First-principles data

Formula  Space group  System  Functional  Remark  Result
Ni₃Si  #221  vacancy-mediated migration of In, solute In substituted for Ni plus an Ni vacancy as the starting pair, whose minimum-energy configuration has In on the Si site, rich conditions bounded by the pure elements or by vacancies forming spontaneously, ignoring competing phases  PBEsol on r2SCAN geometries  the same calculation in r2SCAN missed its lab check; an upper bound; diffusion in real samples may be far faster  activation energy for diffusion including vacancy formation in the nickel-rich limit 2.45 eV; activation energy for diffusion including vacancy formation in the silicon-rich limit 1.74 eV
TiSi  #62  vacancy-mediated migration of Ge, substituting for Si, with an Si vacancy partner, cell setting b < c < a, rich conditions bounded by the elemental phases or by spontaneous vacancy formation, other compounds neglected  r²SCAN  this method missed its lab check; diffusion in real samples may be far faster  activation energy for diffusion including vacancy formation in the titanium-rich limit 4.17 eV; activation energy for diffusion including vacancy formation in the silicon-rich limit 5.78 eV
Pd₂Si  #189  vacancy-mediated migration of Ge, Pd-site species + V_Pd pair, chemical-potential range cut off by elemental precipitation or spontaneous vacancies, stability against other compounds not imposed  PBEsol on r2SCAN geometries  the same calculation in r2SCAN missed its lab check; diffusion in real samples may be far faster  activation energy for diffusion including vacancy formation in the palladium-rich limit 2.61 eV; activation energy for diffusion including vacancy formation in the silicon-rich limit 1.46 eV
NbSi₂  #180  vacancy-mediated migration of Co, Si-site species + V_Si pair, chemical-potential range cut off by elemental precipitation or spontaneous vacancies, stability against other compounds not imposed  PBEsol on r2SCAN geometries  the same calculation in r2SCAN missed its lab check; diffusion in real samples may be far faster  activation energy for diffusion including vacancy formation in the niobium-rich limit 2.37 eV; activation energy for diffusion including vacancy formation in the silicon-rich limit 3.35 eV
AuAl₂  #225  vacancy-mediated migration of Zr, Al-site species + V_Al pair, chemical-potential range cut off by elemental precipitation or spontaneous vacancies, stability against other compounds not imposed  PBEsol on r2SCAN geometries  the same calculation in r2SCAN missed its lab check; diffusion in real samples may be far faster  activation energy for diffusion including vacancy formation in the gold-rich limit 1.90 eV; activation energy for diffusion including vacancy formation in the aluminum-rich limit 2.58 eV
MoP  P-6m2  Li migration by the vacancy mechanism, on Mo's site, paired with a vacancy of Mo, rich limits set by the pure elements or spontaneous vacancies, ignoring other compounds  optB86b-vdW on r2SCAN geometries  the same calculation in r2SCAN missed its lab check; a structure wasn't relaxed in its final electronic state; a saddle isn't fully relaxed; diffusion in real samples may be far faster  activation energy for diffusion including vacancy formation in the molybdenum-rich limit 6.02 eV; activation energy for diffusion including vacancy formation in the phosphorus-rich limit 4.64 eV
CuAl₂  #140  vacancy-mediated migration of Ca, Al-site species + V_Al pair, chemical-potential range cut off by elemental precipitation or spontaneous vacancies, stability against other compounds not imposed  r²SCAN  this method missed its lab check; an upper bound; diffusion in real samples may be far faster  activation energy for diffusion including vacancy formation in the copper-rich limit 1.68 eV; activation energy for diffusion including vacancy formation in the aluminum-rich limit 1.92 eV
TaSi2  P6222  V migration by the vacancy mechanism, on Ta's site, paired with a vacancy of Ta, rich limits set by the pure elements or spontaneous vacancies, ignoring other compounds  RPBE on r2SCAN geometries  the same calculation in r2SCAN missed its lab check; an upper bound; diffusion in real samples may be far faster  activation energy for diffusion including vacancy formation in the tantalum-rich limit 8.24 eV; activation energy for diffusion including vacancy formation in the silicon-rich limit 6.91 eV
TaN  #189  vacancy-mediated migration of Rh, Ta-site species + V_Ta pair, chemical-potential range cut off by elemental precipitation or spontaneous vacancies, stability against other compounds not imposed  r²SCAN  this method missed its lab check; may not be converged with the cell's size; diffusion in real samples may be far faster  activation energy for diffusion including vacancy formation in the tantalum-rich limit 6.28 eV; activation energy for diffusion including vacancy formation in the nitrogen-rich limit 3.58 eV
IrSi  #62  vacancy-mediated migration of Au, Ir sublattice, paired with V_Ir, lattice parameters b < a < c, rich limits at the elemental references or the onset of spontaneous vacancy formation, other compounds not considered  r²SCAN  this method missed its lab check; an upper bound; diffusion in real samples may be far faster  activation energy for diffusion including vacancy formation in the iridium-rich limit 4.97 eV; activation energy for diffusion including vacancy formation in the silicon-rich limit 3.51 eV
WC  #187  vacancy-mediated migration of Sb, C-site species + V_C pair, chemical-potential range cut off by elemental precipitation or spontaneous vacancies, stability against other compounds not imposed  optB86b-vdW on r2SCAN geometries  the same calculation in r2SCAN missed its lab check; diffusion in real samples may be far faster  activation energy for diffusion including vacancy formation in the tungsten-rich limit 5.85 eV; activation energy for diffusion including vacancy formation in the carbon-rich limit 6.34 eV
RuSi  #221  vacancy-mediated migration of Ir, Si-site species + V_Si pair, chemical-potential range cut off by elemental precipitation or spontaneous vacancies, stability against other compounds not imposed  optB86b-vdW on r2SCAN geometries  the same calculation in r2SCAN missed its lab check; an upper bound; diffusion in real samples may be far faster  activation energy for diffusion including vacancy formation in the ruthenium-rich limit 1.52 eV; activation energy for diffusion including vacancy formation in the silicon-rich limit 2.12 eV